Relaxed structures from a DFT study of Ga on Hf's site near the interface of amorphous HfO2 on amorphous InGaZn4O7

They can include metastable forms and reference structures, such as a clean host or a free molecule. Learned potentials proposed many of the starting structures, and made any amorphous part.

A periodic cell (Ga12Hf39In11O157Zn44, net moment 1 μB), relaxed in r2SCAN:
263
Lattice="11 0 0 0 11 0 0 0 26.5684" pbc="T T T"
O 4.384 8.597 0.167
O 10.956 7.109 0.524
O 2.945 6.476 0.668
In 1.458 2.482 0.82
O 9.73 9.49 0.817
O 6.78 8.959 0.9
Zn 0.197 10.748 1.02
Zn 7.346 7.095 1.079
O 6.179 5.537 1.307
Zn 5.902 1.776 1.399
O 1.286 4.447 1.466
Zn 2.851 8.349 1.455
In 8.003 10.506 1.536
O 5.159 10.965 1.524
O 1.845 9.928 1.609
O 10.86 1.546 2.002
Zn 4.427 6.008 1.955
Zn 10.175 7.918 2.143
Zn 3.327 0.042 2.177
O 7.808 1.428 2.277
O 2.62 1.847 2.465
Zn 5.549 9.131 2.481
O 5.404 3.216 2.572
O 8.901 4.107 2.667
Zn 6.924 4.349 2.683
Ga 9.306 2.342 2.751
O 8.435 7.238 2.76
O 4.263 7.788 2.883
Zn 1.475 5.151 3.21
O 3.454 5.406 3.609
O 0.118 6.486 3.643
O 7.061 9.948 3.562
Zn 0.987 1.817 3.703
In 3.736 3.195 3.725
O 10.256 9.152 3.895
O 3.995 10.573 4.033
In 9.053 5.691 4.106
Zn 5.801 0.218 4.373
O 1.72 3.503 4.445
Zn 8.206 8.647 4.398
O 9.96 1.861 4.496
O 7.095 4.866 4.615
Ga 3.645 7.042 4.58
O 2.197 8.325 4.585
Zn 10.134 10.92 4.696
Ga 0.404 7.936 4.755
O 5.033 2.046 5.03
O 1.263 0.279 5.099
Ga 2.732 10.011 5.17
Zn 6.365 3.351 5.464
O 8.28 7.182 5.656
O 5.048 7.361 5.727
Zn 1.049 4.661 5.921
O 10.05 4.942 5.858
Zn 9.561 3.049 6.086
Zn 6.536 6.128 6.087
O 8.916 10.406 6.114
O 2.363 6.062 6.296
O 6.017 10.833 6.385
O 0.086 7.924 6.566
Ga 1.178 1.329 6.65
O 7.77 2.412 6.735
Zn 5.371 8.975 6.737
Zn 4.671 1.287 6.761
Ga 7.696 0.496 6.938
O 0.446 2.97 6.941
O 5.355 4.489 6.877
O 3.293 9.474 6.887
In 9.473 6.553 7.317
O 2.853 1.118 7.407
Zn 10.198 9.553 7.359
Zn 3.714 5.283 7.479
Zn 1.992 7.638 7.545
O 0.126 0.271 7.742
O 7.635 5.512 7.967
O 6.355 8.329 8.343
In 6.588 3.635 8.41
O 5.236 2.001 8.503
Ga 2.666 10.435 8.466
Zn 0.643 3.862 8.732
O 9.402 8.377 8.747
O 7.717 0.261 8.757
O 10.665 5.536 8.751
O 2.606 4.128 8.89
O 3.5 6.873 8.86
O 1.475 9.05 8.854
Zn 3.322 2.341 9.206
Zn 4.637 8.338 9.434
Ga 0.253 0.902 9.476
Zn 5.777 0.518 9.597
In 6.742 6.435 9.602
O 4.221 10.239 9.57
O 2.062 0.747 9.845
In 7.705 9.325 9.796
O 10.735 2.578 9.889
O 5.349 4.875 10.023
In 10.93 8.906 10.299
Zn 8.272 1.359 10.448
O 7.372 3.114 10.409
O 10.119 10.854 10.421
In 3.293 5.472 10.454
Ga 10.267 5.872 10.489
O 6.06 7.971 10.849
O 8.417 6.094 10.904
O 4.053 2.117 11.051
O 0.519 7.081 11.095
O 6.918 10.983 11.109
Zn 5.576 3.352 11.369
O 8.915 8.831 11.503
In 3.37 10.991 11.506
Zn 8.399 4.244 11.677
O 10.407 4.526 11.77
Zn 10.784 2.603 11.857
O 1.62 9.773 11.891
O 2.266 4.579 12.1
O 3.712 6.868 12.104
Zn 2.073 7.925 12.14
Zn 9.315 10.607 12.24
O 9.078 1.607 12.325
Zn 2.753 2.651 12.462
Ga 5.165 7.956 12.541
O 4.706 9.732 12.54
Zn 8.261 7.36 12.572
Zn 6.323 10.818 12.957
O 1 1.758 13.134
Zn 0.54 5.502 13.087
O 5.132 4.032 13.156
O 3.764 0.952 13.453
O 6.486 7.037 13.469
Zn 1.012 10.775 13.525
O 8.164 4.114 13.599
Zn 3.483 5.148 13.605
O 6.554 1.643 13.804
O 1.365 7.208 13.79
Ga 8.293 2.285 13.929
O 9.55 6.656 13.881
O 10.179 10 13.865
Zn 6.442 5.068 14.077
O 7.136 9.617 14.268
O 2.95 3.205 14.427
Zn 10.688 8.15 14.353
Hf 4.832 2.285 14.714
O 10.967 4.301 14.661
Zn 4.023 10.352 14.68
O 4.438 8.354 14.757
O 2.05 9.941 14.973
Hf 1.133 2.742 15.069
O 9.395 1.529 15.203
Hf 9.263 5.245 15.36
O 3.13 5.859 15.397
Hf 2.557 7.783 15.424
Hf 8.692 10.384 15.359
Hf 6.461 7.884 15.554
O 7.277 5.932 15.655
O 5.184 3.857 15.998
O 4.715 0.766 16.061
O 8.426 8.38 16.092
O 8.222 3.729 16.243
O 0.617 8.028 16.178
O 0.985 1.211 16.333
O 7.473 0.561 16.47
O 10.196 10.046 16.603
O 1.888 3.54 16.808
Hf 1.231 10.245 16.944
O 5.333 6.64 17.01
O 5.838 9.171 17.017
Hf 3.467 4.79 17.136
O 9.819 6.037 17.117
O 2.866 8.831 17.207
Hf 8.714 2.032 17.32
Hf 6.644 4.752 17.429
Hf 10.011 8.046 17.45
Hf 5.822 0.185 17.736
O 10.303 3.526 18.111
Hf 4.489 8.058 18.216
O 2.104 0.549 18.312
O 10.209 1.042 18.331
O 2.962 6.303 18.336
Hf 0.957 2.328 18.362
O 7.36 3.037 18.429
O 4.928 4.337 18.5
O 0.242 9.388 18.642
O 7.713 5.912 18.763
O 7.619 0.482 18.891
O 8.672 8.715 18.863
O 5.182 1.64 19.072
O 4.822 9.968 19.058
O 2.361 3.78 19.208
Hf 9.569 5.114 19.229
O 0.289 6.864 19.346
Hf 9.39 10.614 19.573
O 5.62 7.436 19.83
Hf 4.215 3.156 20.049
Hf 1.877 5.645 20.091
Hf 7.652 7.703 20.285
O 2.402 10.298 20.331
O 0.755 1.976 20.416
Hf 7.219 2.022 20.392
Hf 1.054 8.717 20.353
O 8.699 3.681 20.49
Ga 4.347 10.873 20.591
O 0.005 4.667 20.706
O 2.742 7.571 20.652
O 9.03 1.144 20.871
O 8.998 6.431 20.946
O 10.922 10.339 21.03
O 3.473 1.506 21.134
O 5.889 3.463 21.099
O 3.572 4.995 21.181
O 8.41 9.515 21.222
O 6.123 0.46 21.273
Hf 10.188 2.723 21.481
Hf 1.682 0.655 21.748
Hf 4.676 7.442 21.665
O 4.6 9.478 21.915
O 10.954 7.994 22.053
O 6.69 8.082 22.143
O 1.39 5.936 22.32
Hf 10.214 5.882 22.482
O 5.792 5.939 22.611
O 7.665 2.437 22.669
Hf 6.463 10.125 22.705
Hf 9.838 9.864 22.78
O 10.921 1.159 22.867
O 1.77 3.274 22.922
O 1.767 9.706 22.89
Hf 6.536 4.091 22.976
Hf 2.981 4.72 23.126
O 10.308 3.903 23.155
O 3.554 7.19 23.349
Hf 1.54 7.721 23.427
O 8.289 5.474 23.451
O 8.238 10.851 23.533
O 4.637 3.513 23.643
O 2.391 1.002 23.731
O 8.847 8.242 23.744
Hf 7.101 7.101 24.053
O 5.695 0.562 24.185
Hf 0.569 2.454 24.426
O 10.969 6.701 24.46
O 5.971 8.853 24.507
Hf 7.751 1.504 24.617
O 10.844 9.621 24.624
Hf 4.061 1.889 24.824
Zn 9.157 4.115 24.877
O 2.478 5.644 24.896
Hf 1.867 10.433 24.911
O 9.562 2.05 25.02
O 7.213 3.574 24.977
O 5.605 6.098 25.235
O 2.191 8.427 25.237
Hf 3.917 7.15 25.468
O 2.397 2.878 25.573
Hf 9.862 8.091 25.597
O 10.989 4.077 25.713
O 3.655 0.022 25.752
O 8.186 7.029 25.883
O 0.831 0.833 26.012
Hf 5.535 10.159 26.06
Zn 5.921 4.393 26.248
O 7.252 0.378 26.287
O 5.125 2.588 26.35
Hf 1.091 5.617 26.398

A periodic cell (Ga12Hf39In11O157Zn44, net moment 1 μB), relaxed in r2SCAN:
263
Lattice="11 0 0 0 11 0 0 0 26.5684" pbc="T T T"
O 4.411 8.592 0.134
O 10.961 7.104 0.546
O 2.967 6.459 0.657
In 1.463 2.506 0.831
O 6.786 8.964 0.911
O 9.727 9.487 0.864
Zn 0.165 10.775 1.039
Zn 7.346 7.1 1.097
O 6.184 5.538 1.303
Zn 5.896 1.788 1.416
Zn 2.872 8.354 1.424
O 1.881 9.958 1.448
O 1.289 4.467 1.475
O 5.175 10.97 1.517
In 7.998 10.513 1.562
O 10.856 1.563 2.018
Zn 4.434 6.004 1.964
Zn 3.331 0.055 2.146
Zn 10.173 7.917 2.168
O 7.801 1.444 2.283
O 2.62 1.852 2.47
Zn 5.547 9.142 2.49
O 5.39 3.237 2.57
O 8.898 4.12 2.676
Zn 6.922 4.357 2.69
Ga 9.3 2.356 2.765
O 8.429 7.25 2.776
O 4.25 7.8 2.867
Zn 1.472 5.175 3.216
O 3.453 5.423 3.613
O 7.055 9.961 3.571
Zn 0.984 1.837 3.71
In 3.73 3.209 3.733
O 0.116 6.509 3.652
O 10.259 9.175 3.908
O 3.987 10.583 4.008
In 9.044 5.706 4.118
Zn 5.789 0.232 4.376
O 1.716 3.524 4.442
Zn 8.207 8.676 4.424
O 9.954 1.877 4.509
O 7.085 4.882 4.617
Ga 3.635 7.061 4.582
O 2.194 8.354 4.575
Zn 10.132 10.94 4.719
Ga 0.404 7.958 4.768
O 5.027 2.061 5.031
O 1.268 0.301 5.096
Ga 2.738 10.035 5.171
Zn 6.361 3.366 5.473
O 8.273 7.202 5.665
O 5.047 7.388 5.715
Zn 1.044 4.69 5.918
O 10.044 4.963 5.863
Zn 9.559 3.068 6.099
Zn 6.526 6.147 6.089
O 8.901 10.412 6.12
O 2.362 6.094 6.284
O 6.009 10.849 6.381
Ga 1.181 1.355 6.646
O 0.086 7.948 6.575
O 7.765 2.429 6.735
Zn 5.362 8.991 6.748
Zn 4.673 1.304 6.768
Ga 7.685 0.512 6.945
O 0.453 2.998 6.928
O 5.349 4.511 6.875
O 3.294 9.505 6.889
In 9.464 6.583 7.323
O 2.851 1.144 7.41
Zn 10.195 9.575 7.376
Zn 3.707 5.307 7.472
Zn 1.985 7.666 7.555
O 0.114 0.301 7.724
O 7.626 5.539 7.968
In 6.583 3.662 8.414
O 6.344 8.359 8.355
O 5.235 2.024 8.502
Ga 2.66 10.47 8.473
Zn 0.644 3.899 8.717
O 10.686 5.585 8.733
O 7.696 0.282 8.76
O 3.5 6.912 8.846
O 9.402 8.403 8.765
O 2.606 4.156 8.883
O 1.465 9.091 8.852
Zn 3.321 2.369 9.206
Ga 0.236 0.943 9.456
Zn 4.63 8.377 9.462
Zn 5.739 0.562 9.645
In 6.726 6.478 9.597
O 4.191 10.268 9.605
O 2.039 0.788 9.845
O 10.674 2.617 9.817
In 7.706 9.358 9.811
O 5.346 4.905 10.021
In 10.947 8.962 10.327
Zn 8.272 1.364 10.433
O 7.369 3.13 10.405
In 3.29 5.524 10.442
O 10.099 10.902 10.408
Ga 10.275 5.935 10.464
O 8.421 6.143 10.874
O 6.049 8.006 10.867
O 4.08 2.113 11.04
O 0.529 7.124 11.089
O 6.904 10.997 11.112
Zn 5.575 3.377 11.367
In 3.306 0 11.542
O 8.931 8.887 11.518
Zn 8.4 4.292 11.632
O 10.399 4.571 11.726
Zn 10.76 2.652 11.778
O 1.558 9.804 11.943
O 2.269 4.617 12.061
O 3.709 6.902 12.1
Zn 2.062 7.966 12.188
O 9.076 1.619 12.308
Zn 9.399 10.643 12.275
Zn 2.736 2.692 12.375
Zn 8.288 7.394 12.546
Ga 5.161 7.965 12.585
O 4.694 9.751 12.586
O 1.014 1.838 12.963
Zn 6.355 10.792 12.955
Zn 0.542 5.479 13.066
O 5.136 4.057 13.153
O 3.673 0.947 13.468
O 6.549 7.08 13.451
O 8.151 4.126 13.556
Zn 3.473 5.167 13.594
O 6.49 1.645 13.746
Zn 1.02 10.885 13.704
Ga 8.214 2.293 13.842
O 1.392 7.129 13.792
O 9.56 6.678 13.856
O 10.158 9.984 13.925
Zn 6.452 5.121 14
Zn 10.744 8.141 14.336
O 2.962 3.244 14.358
O 7.085 9.68 14.39
O 10.905 4.252 14.628
Zn 4.065 10.278 14.613
Hf 4.786 2.261 14.678
O 4.49 8.227 14.73
O 2.158 9.752 14.906
Hf 1.161 2.726 14.973
O 9.119 1.461 15.208
Hf 9.257 5.281 15.317
O 3.121 5.766 15.436
Hf 8.713 10.323 15.442
Hf 2.579 7.715 15.453
O 0.885 0.901 15.599
O 7.237 5.913 15.625
Hf 6.458 7.865 15.593
O 4.764 0.696 16.001
O 5.125 3.773 16.04
O 8.433 8.334 16.137
O 8.198 3.783 16.218
O 0.633 7.947 16.154
O 10.231 9.976 16.657
O 1.873 3.317 16.787
O 7.588 0.431 16.869
Hf 1.287 10.283 16.854
Hf 3.423 4.647 17.134
O 9.814 6.004 17.093
O 5.365 6.592 17.06
O 5.781 9.116 17.066
Hf 8.802 2.155 17.243
O 2.871 8.787 17.212
Hf 6.611 4.754 17.412
Hf 10.108 7.992 17.482
Hf 5.688 0.111 17.759
O 1.983 0.692 18.03
O 10.287 3.517 18.067
O 10.192 1.024 18.287
O 2.95 6.228 18.299
Hf 4.442 7.975 18.261
O 7.351 2.896 18.385
Hf 0.958 2.29 18.488
O 4.92 4.303 18.517
O 7.718 5.843 18.75
O 0.334 9.376 18.662
O 8.766 8.663 18.902
O 7.44 0.16 19.031
O 5.148 1.609 19.086
O 4.684 9.931 19.082
O 2.362 3.769 19.188
Hf 9.602 5.127 19.201
O 0.255 6.782 19.264
Hf 9.467 10.559 19.56
O 5.661 7.434 19.846
Hf 4.206 3.14 20.071
Hf 1.877 5.638 20.069
Hf 7.204 2.021 20.345
Hf 7.685 7.703 20.298
O 8.687 3.679 20.444
Hf 1.133 8.77 20.375
O 0.723 1.966 20.491
O 2.419 10.274 20.525
O 2.808 7.548 20.562
Ga 4.32 10.847 20.644
O 0.005 4.642 20.716
O 9.011 1.138 20.759
O 9.013 6.414 20.944
O 10.917 10.336 21.045
O 5.9 3.429 21.103
O 3.474 1.51 21.179
O 3.561 4.95 21.177
O 8.421 9.517 21.249
O 6.147 0.444 21.251
Hf 10.1 2.717 21.519
Hf 4.709 7.441 21.676
Hf 1.678 0.667 21.825
O 4.656 9.464 21.952
O 10.992 7.984 22.056
O 6.727 8.051 22.155
O 1.416 5.94 22.305
Hf 10.238 5.878 22.471
O 7.783 2.472 22.635
O 5.797 5.917 22.612
Hf 6.544 10.098 22.688
Hf 9.895 9.855 22.829
O 10.88 1.138 22.902
O 1.78 3.238 22.931
Hf 6.562 4.083 22.964
O 1.694 9.709 23.009
Hf 2.98 4.689 23.121
O 10.325 3.909 23.172
O 8.306 5.474 23.447
O 3.569 7.225 23.351
Hf 1.548 7.698 23.47
O 8.284 10.868 23.529
O 4.653 3.502 23.633
O 2.365 0.99 23.799
O 8.874 8.241 23.763
Hf 7.128 7.091 24.069
O 5.737 0.582 24.167
Hf 0.573 2.441 24.452
O 10.972 6.695 24.478
O 6.047 8.874 24.498
Hf 7.768 1.497 24.625
O 10.808 9.654 24.722
Hf 4.075 1.886 24.828
Zn 9.171 4.118 24.881
O 2.47 5.656 24.867
O 7.216 3.567 24.955
Hf 1.866 10.415 25.011
O 9.567 2.067 25.056
O 5.62 6.095 25.231
O 2.171 8.393 25.289
Hf 3.929 7.134 25.465
O 2.422 2.894 25.584
Hf 9.865 8.087 25.633
O 3.696 0.02 25.749
O 0.009 4.076 25.726
O 8.189 7.019 25.901
O 0.828 0.868 26.045
Hf 5.571 10.159 26.049
Zn 5.934 4.389 26.245
O 7.29 0.368 26.284
O 5.144 2.584 26.351
Hf 1.102 5.626 26.398

A periodic cell (Ga12Hf39In11O157Zn44, net moment 1 μB), relaxed in r2SCAN:
263
Lattice="11 0 0 0 11 0 0 0 26.5684" pbc="T T T"
O 4.404 8.596 0.144
O 10.953 7.104 0.544
O 2.954 6.477 0.674
In 1.423 2.513 0.831
O 6.768 8.961 0.928
O 9.722 9.483 0.854
Zn 0.152 10.776 1.026
Zn 7.354 7.109 1.108
O 6.177 5.558 1.323
Zn 5.933 1.776 1.411
Zn 2.865 8.364 1.448
O 1.882 9.974 1.401
O 1.278 4.474 1.476
O 5.169 10.984 1.505
In 8 10.492 1.586
O 10.836 1.558 2.01
Zn 4.426 6.025 1.981
Zn 3.323 0.07 2.129
Zn 10.168 7.914 2.168
O 7.793 1.433 2.294
O 2.601 1.858 2.461
O 5.366 3.239 2.513
Zn 5.531 9.142 2.509
O 8.879 4.119 2.68
Zn 6.901 4.355 2.705
Ga 9.287 2.356 2.775
O 8.425 7.256 2.78
O 4.231 7.807 2.887
Zn 1.467 5.179 3.217
O 3.453 5.416 3.614
O 0.109 6.513 3.647
O 7.045 9.959 3.577
Zn 0.975 1.841 3.709
In 3.724 3.208 3.718
O 10.253 9.182 3.902
O 3.978 10.594 3.992
In 9.031 5.712 4.122
Zn 5.782 0.238 4.375
O 1.71 3.527 4.435
O 9.954 1.88 4.509
Zn 8.209 8.701 4.464
O 7.068 4.886 4.616
Ga 3.607 7.043 4.619
O 2.182 8.362 4.565
Zn 10.139 10.942 4.731
Ga 0.395 7.962 4.764
O 5.03 2.075 5.01
O 1.264 0.306 5.089
Ga 2.735 10.039 5.161
Zn 6.367 3.369 5.497
O 8.267 7.2 5.668
O 5.045 7.392 5.716
Zn 1.045 4.699 5.912
O 10.042 4.969 5.86
Zn 9.561 3.074 6.107
Zn 6.518 6.152 6.104
O 8.888 10.39 6.107
O 2.382 6.106 6.253
O 6.003 10.857 6.372
Ga 1.178 1.365 6.64
O 0.084 7.943 6.57
O 7.768 2.427 6.726
Zn 4.671 1.317 6.755
Zn 5.356 8.995 6.754
Ga 7.685 0.508 6.94
O 0.46 3.013 6.922
O 5.342 4.513 6.878
O 3.292 9.506 6.877
In 9.458 6.588 7.333
O 2.85 1.144 7.391
Zn 10.205 9.577 7.383
Zn 3.704 5.314 7.485
Zn 1.984 7.677 7.55
O 0.081 0.328 7.701
O 7.617 5.544 7.97
In 6.57 3.671 8.43
O 6.341 8.359 8.354
O 5.228 2.028 8.489
Ga 2.661 10.474 8.464
Zn 0.638 3.901 8.722
O 10.679 5.584 8.737
O 7.695 0.285 8.752
O 3.48 6.917 8.841
O 9.398 8.4 8.755
O 1.437 9.114 8.819
O 2.603 4.163 8.877
Zn 3.314 2.374 9.206
Ga 0.228 0.942 9.444
Zn 4.63 8.369 9.466
Zn 5.731 0.566 9.634
In 6.735 6.476 9.617
O 4.187 10.263 9.591
O 2.035 0.79 9.824
O 10.671 2.616 9.814
In 7.704 9.361 9.808
O 5.338 4.909 10.018
In 10.949 8.957 10.329
Zn 8.256 1.37 10.441
O 7.363 3.139 10.408
O 10.096 10.892 10.389
In 3.28 5.527 10.45
Ga 10.275 5.931 10.475
O 8.424 6.136 10.887
O 6.046 8.008 10.868
O 4.082 2.106 11.026
O 6.89 0 11.099
O 0.542 7.119 11.078
Zn 5.572 3.374 11.373
O 8.93 8.876 11.506
In 3.312 10.994 11.533
Zn 8.405 4.286 11.653
O 10.408 4.565 11.729
Zn 10.759 2.642 11.777
O 1.565 9.8 11.921
O 2.281 4.601 12.07
O 3.702 6.905 12.088
Zn 2.06 7.966 12.204
O 9.071 1.617 12.301
Zn 9.398 10.642 12.254
Zn 2.753 2.676 12.395
Zn 8.283 7.405 12.572
Ga 5.156 7.957 12.591
O 4.688 9.742 12.583
Zn 6.345 10.799 12.948
O 1.021 1.828 12.954
Zn 0.552 5.461 13.079
O 5.13 4.035 13.159
O 3.711 0.949 13.449
O 6.529 7.032 13.441
O 8.162 4.116 13.571
Zn 3.472 5.134 13.611
Zn 1.025 10.865 13.694
O 6.526 1.636 13.773
O 1.385 7.119 13.801
Ga 8.261 2.285 13.888
O 9.541 6.668 13.888
O 10.183 9.978 13.883
Zn 6.457 5.087 14.015
Zn 10.734 8.132 14.331
O 7.131 9.601 14.276
O 2.951 3.213 14.389
O 10.924 4.269 14.627
Zn 4.058 10.277 14.623
Hf 4.8 2.243 14.694
O 4.489 8.218 14.731
O 2.168 9.714 14.886
Hf 1.13 2.694 14.971
O 9.316 1.527 15.188
Hf 9.263 5.244 15.343
O 3.122 5.759 15.435
Hf 8.694 10.357 15.366
Hf 2.57 7.708 15.465
O 0.967 0.854 15.574
O 7.253 5.902 15.633
Hf 6.465 7.851 15.56
O 4.721 0.701 16.023
O 5.133 3.782 16.04
O 8.419 8.365 16.12
O 8.197 3.741 16.236
O 0.619 7.974 16.164
O 7.465 0.524 16.492
O 10.191 10.021 16.627
O 1.837 3.311 16.791
Hf 1.272 10.274 16.849
O 5.385 6.625 17.049
O 5.817 9.146 17.024
Hf 3.404 4.629 17.125
O 9.804 6.025 17.114
O 2.873 8.789 17.225
Hf 8.706 2.041 17.263
Hf 6.613 4.747 17.413
Hf 10.04 8.038 17.439
Hf 5.805 0.142 17.718
O 1.952 0.68 18.042
O 10.273 3.521 18.104
Hf 4.486 8.026 18.225
O 10.198 1.042 18.289
O 2.935 6.214 18.281
O 7.33 2.985 18.401
Hf 0.945 2.293 18.484
O 4.906 4.308 18.508
O 0.278 9.384 18.635
O 7.718 5.873 18.789
O 7.6 0.397 18.91
O 8.72 8.675 18.909
O 5.178 1.603 19.082
O 4.801 9.94 19.075
O 2.371 3.752 19.196
Hf 9.595 5.094 19.208
O 0.288 6.807 19.337
Hf 9.405 10.595 19.545
O 5.641 7.405 19.836
Hf 4.221 3.121 20.048
Hf 1.901 5.64 20.048
Hf 7.222 1.979 20.32
Hf 7.669 7.643 20.272
Hf 1.096 8.734 20.323
O 0.733 1.955 20.505
O 8.681 3.65 20.479
O 2.429 10.229 20.489
O 2.794 7.536 20.582
Ga 4.339 10.837 20.617
O 0.004 4.635 20.73
O 9.022 1.112 20.852
O 9.002 6.391 20.994
O 10.924 10.315 21.041
O 5.907 3.408 21.102
O 3.466 1.486 21.158
O 3.589 4.967 21.169
O 6.132 0.454 21.292
O 8.386 9.518 21.266
Hf 10.12 2.696 21.524
Hf 4.694 7.425 21.655
Hf 1.685 0.613 21.788
O 4.662 9.441 21.938
O 6.721 8.014 22.138
O 10.995 7.981 22.061
O 1.422 5.935 22.32
Hf 10.278 5.862 22.462
O 5.801 5.898 22.627
Hf 6.567 10.067 22.638
O 7.784 2.455 22.714
Hf 9.887 9.823 22.798
O 10.912 1.137 22.925
Hf 6.548 4.052 22.934
O 1.837 3.279 22.994
O 1.728 9.711 23.016
Hf 3.035 4.74 23.12
O 10.359 3.892 23.179
O 3.569 7.186 23.353
O 8.299 5.391 23.521
Hf 1.555 7.709 23.456
O 4.672 3.49 23.637
O 8.289 10.822 23.569
O 8.882 8.183 23.737
O 2.39 0.986 23.78
Hf 7.119 7.08 24.061
O 5.746 0.583 24.192
Hf 0.621 2.445 24.437
O 10.996 6.68 24.487
O 6.052 8.856 24.496
Hf 7.749 1.442 24.625
O 10.814 9.623 24.697
Hf 4.063 1.854 24.771
Zn 9.169 4.069 24.838
O 2.506 5.624 24.904
O 7.191 3.526 25.022
Hf 1.865 10.409 25.009
O 9.549 2.116 25.07
O 5.617 6.092 25.243
O 2.181 8.389 25.28
Hf 3.923 7.136 25.479
O 2.478 2.841 25.633
Hf 9.865 8.07 25.621
O 3.701 0.02 25.743
O 0.042 4.053 25.726
O 8.175 7.03 25.903
O 0.801 0.868 26.014
Hf 5.575 10.143 26.05
O 7.294 0.349 26.308
O 5.238 2.61 26.316
Zn 5.938 4.438 26.272
Hf 1.105 5.633 26.398
